We ran r2SCAN+rVV10 on the reaction Si-H + HF → Si-F + H2 of one molecule with one Si-H bond in Si36N22C28H54 model of a-SiCN:H at 39 at% H (at one 1.5 Å bond picked as typical, with the attacked Si bonded to 1 H, 1 N and 2 C, and the leaving H to 1 Si, with the molecule beside it, before it reacts) (remark: the glass is a bond-switching model) and found that its Bader charge on Si at the site of attack is 2.82 e, its atoms-in-molecules (AIM) net charge of the leaving hydrogen is -0.68 e, its q_Bader(F of the molecule) is -0.81 e and its Bader charge q(H) of the transferred atom is 0.71 e.
When the reaction Si-CH3 + H2S → Si-SH + CH4 of one molecule with one Si-CH3 bond in organosilicate glass (SiCOH) with two methyl groups to three Si (modelled as Si27C18O45H54) (at one 1.85 Å bond picked as typical, with the attacked Si bonded to 3 O and 1 C, and the leaving C to 3 H and 1 Si at angles of 108°, 112° and 113° to the bond, before the molecule comes) is calculated with r2SCAN+rVV10 (remark: the glass is a bond-switching model), the Bader charge on Si at the site of attack is 3.15 e and the atoms-in-molecules (AIM) net charge of the leaving carbon is -0.79 e.